Calculated properties

Sr2Mg(BO3)2 (space group C2/m)
functional: r²SCAN
mass density: 4.23 g cm⁻³
formation energy with respect to competing phases: -27 meV per atom
atomisation energy per atom: 6.21 eV atom⁻¹

AcTcGe (space group P4/nmm)
functional: r²SCAN
mass density: 9.07 g cm⁻³
atomisation energy per atom: 5.00 eV atom⁻¹
N(E_F): 0.596 per eV per atom

CuFeCl6 (space group P2/c)
functional: r²SCAN+rVV10
mass density: 3.08 g cm⁻³
formation energy with respect to competing phases: 31 meV per atom
atomisation energy per atom: 2.99 eV atom⁻¹

FrCsTe (space group P-62m)
functional: r²SCAN+rVV10
mass density: 5.12 g cm⁻³
formation energy with respect to competing phases: 6 meV per atom

CrZrF6 (space group I4/mmm)
functional: r²SCAN
mass density: 3.07 g cm⁻³
formation energy with respect to competing phases: 55 meV per atom
atomisation energy per atom: 5.31 eV atom⁻¹

Nd2Te3 (space group Pnma)
functional: HSEsol
mass density: 7.06 g cm⁻³
formation energy with respect to competing phases: -72 meV per atom
observed: density 7 g/cm³ (orthorhombic, 298 K)

Mn6PtSn6 (space group Amm2)
functional: r²SCAN+rVV10
mass density: 8.17 g cm⁻³
formation energy with respect to competing phases: 118 meV per atom
atomisation energy per atom: 3.73 eV atom⁻¹
N(E_F): 0.62 per eV per atom

CaCu2As2 (space group I4/mmm)
functional: r²SCAN+rVV10
mass density: 5.99 g cm⁻³
atomisation energy per atom: 3.88 eV atom⁻¹
N(E_F): 0.34 per eV per atom

GdIr4Zn (space group Cmmm)
functional: r²SCAN
mass density: 16.14 g cm⁻³
atomisation energy per atom: 5.97 eV atom⁻¹
N(E_F): 1.10 per eV per atom

KMnBr4 (space group P-1)
functional: r²SCAN
mass density: 3.65 g cm⁻³
formation energy with respect to competing phases: 29 meV per atom
atomisation energy per atom: 2.86 eV atom⁻¹

NiCoMnO4 (space group Imma)
functional: r²SCAN+U
mass density: 5.50 g cm⁻³
formation energy with respect to competing phases: -11 meV per atom

MgTi10H8 (space group I4/mmm)
functional: GGA-PBE
mass density: 4.15 g cm⁻³
formation energy with respect to competing phases: 55 meV per atom
atomisation energy per atom: 4.07 eV atom⁻¹
N(E_F): 0.95 per eV per atom

Li3Si (space group C2/m)
functional: GGA-PBE
mass density: 1.40 g cm⁻³
formation energy with respect to competing phases: 30 meV per atom
atomisation energy per atom: 2.58 eV atom⁻¹
N(E_F): 0.18 per eV per atom

NaCaSb (space group P-62m)
functional: r²SCAN
mass density: 3.54 g cm⁻³
atomisation energy per atom: 2.86 eV atom⁻¹

MnRh2Se4 (space group Cm)
functional: r²SCAN+rVV10
mass density: 7.39 g cm⁻³
formation energy with respect to competing phases: 45 meV per atom
atomisation energy per atom: 4.30 eV atom⁻¹

Cs2Zn3S4 (space group C222)
functional: r²SCAN+rVV10
mass density: 4.38 g cm⁻³
formation energy with respect to competing phases: 37 meV per atom
atomisation energy per atom: 3.25 eV atom⁻¹
observed: Cs2Zn3S4 (Cs2Mn3S4 type, Ibam): density 4.22 g/cm³ (directly measured density)